Simulation summary

Formula, Space group, System, Theory, Remark, Result
ZrMnCoGe, No. 216, -, hybrid DFT (HSE06), without LO-TO splitting, highest Γ-point phonon frequency 278 cm⁻¹
HgZnSTe, I212121, +1.5% uniaxial strain along [001], vdW-DF3-opt2, doubtful: the gap is so narrow that the bands may be crossed or inverted, computed lowest direct bandgap 0.082 eV